With DFT-r2SCAN, we obtain for dissolved Ga in AlSc in Pm-3m, no. 221 (element-rich limits at μi = μi(pure element) or where a vacancy formation energy reaches zero, other compounds neglected) (remark: this method missed its lab check; this route is in doubt) an equilibrium activation energy of diffusion by Sc vacancies, from its most stable site (Sc-rich) of 4.61 eV, an equilibrium activation energy of diffusion by Al vacancies, from its most stable site (Sc-rich) of 3.11 eV, an equilibrium activation energy of diffusion by Sc vacancies, from its most stable site (Al-rich) of 1.65 eV and an equilibrium activation energy of diffusion by Al vacancies, from its most stable site (Al-rich) of 4.10 eV.